Simulation summary

r2SCAN run on Bi₂Pd₃As₂ (P2₁/c) finished: maximum ρλ over the transport axes = 20.8 ×10⁻¹⁶ Ω m²
r2SCAN run on IrNbP (P6̄2m) finished: DOS at EF = 0.59 per eV per atom
r²SCAN+rVV10 run on C₈H₈Br₂O₂ (P2₁/c) finished: formation energy per atom = -0.17 eV atom⁻¹
r2SCAN run on Sn₂AgLa (P4/nmm) finished: L* = 76, color coordinate a* = 0.00, yellowness (b*) = 2, chroma C* = 2